| formula | space group | system | functional | remark | harmonic mean of the directional hole effective masses [m₀] |
|---|---|---|---|---|---|
| B4PAsSb2 | Pmm2 | - | DFT-r2SCAN | - | 0.224 |
| NaLi2Rh3S6 | R-3 | - | vdW-DF-cx | - | 1.323 |
| silicon tetrahydride | I-43m | -1.6% equibiaxial strain in (111) | optPBE-vdW | doubtful | 1.458 |
| CClN | Pmmn | at 1.5 GPa | rVV10 | doubtful | 2.372 |
| lanthanum orthoarsenate | I41/amd | cell parameters taken from LaVO4 | DFT-r2SCAN | doubtful | 4.037 |
| neon | Im-3m | +1% equibiaxial strain in (001) | GLLB-SC | doubtful | 7.288 |
| InGa4P3Sb2 | Imm2 | - | DFT-r2SCAN | doubtful | 0.122 |
| In7P5As2 | I-4m2 | - | DFT-PBEsol | doubtful: the gap is so narrow that the bands may be inverted | 0.063 |